Calculations on the gas-phase abstraction Cu(iPr-amd) + CH3 → Cu(CH3CH(CH3)NC(CH2)NCH(CH3)CH3) + CH4 (iPr-amd: N,N'-diisopropylacetamidinate) with transition-state theory with Eckart tunneling on ωB97M-V//ωB97X-D3(BJ) (remark: not checked against measurements) yield a log10 of the fraction of collisions leading to reaction at 100 °C (high-pressure limit) of -9.4, a log10 of the fraction of collisions leading to reaction at 200 °C (high-pressure limit) of -8.6, a log10 of the fraction of collisions leading to reaction at 300 °C (high-pressure limit) of -8.0 and a log10 of the fraction of collisions leading to reaction at 400 °C (high-pressure limit) of -7.5.

Calculations on the gas-phase reaction HfI4 + Si(NH2)(OSiH3)3 → Hf(NHSi(OSiH3)3)I3 + HI (second reactant: a molecular model of an amino group on oxide; surface modeled: silicon oxynitride) with transition-state theory with Eckart tunneling on ωB97M-V//ωB97X-D3(BJ) (remark: not checked against measurements; the pair has a much lower bound form, so the molecule may stay on the site instead; another of the model's groups binds in the highest saddle, which may lie too low) yield a log10 of the fraction of collisions leading to reaction at 100 °C (high-pressure limit) of -9.6, a log10 of the fraction of collisions leading to reaction at 200 °C (high-pressure limit) of -9.3, a log10 of the fraction of collisions leading to reaction at 300 °C (high-pressure limit) of -9.0 and a log10 of the fraction of collisions leading to reaction at 400 °C (high-pressure limit) of -8.7.

Calculations on the reaction RuO3(OH)* + H2 → (RuO3(OH)·H2)* (with its H-H bond parted) on AlN(0001), with NH2 on three in four of the top Al atoms and NH3 on the rest, carrying the product of N-H* + RuO4 → N-RuO3(OH)* (1.00 nm² cell, gas at 10 Pa) with transition-state theory on r²SCAN+rVV10 (remark: not checked against measurements; a higher saddle may lie on the way; the polar slab has an unscreened field; the reference surface relaxed to a lower form; the surface rearranged as it relaxed) yield a log10 of the reactive sticking probability at 250 °C of -7.3.

Calculations on the reaction O-H* + Hf(OtBu)4 → O-Hf(OtBu)3* + tBuOH (Hf(OtBu)4 = tetrakis(tert-butoxo)hafnium) on amorphous WO3 with 4.1 OH per nm² (a model of tungsten's native oxide) (1.46 nm² cell, gas at 10 Pa) with transition-state theory on ωB97M-V//r²SCAN+rVV10 (remark: r2SCAN+rVV10 missed its lab check on sticking probabilities; an upper limit; no saddle was found; one patch of a glass that a learned potential made) yield a log10 of the reactive sticking probability at 250 °C of 0.0.